Computed values

| crystal | space group | system | method | remark | substitution energy [eV] |
|---|---|---|---|---|---|
| ramsdellite TiO₂ | Pnma | point defect Pt_Ti, substituted fraction x = 1/8 | DFT-PBEsol | - | 7.94 |
| Hg₆CdSeTe₆ | Imm2 | point defect In_Hg (site 1 of 3), substituted fraction x = 1/12 | DFT-HSE06 | doubtful: it includes the strain energy of another functional's geometry | 0.14 |
| chalcopyrite AgInSe2 | I-42d | Lu substituting for Ag, 1 in 8 | SevenNet-l3i5 (machine-learned potential) | - | -2.38 |
| BaScP2O8 | P-3m1 | Sb substituting for P, 1 in 6 | DFT-HSE06 | doubtful: it includes the strain energy of another functional's geometry | 5.89 |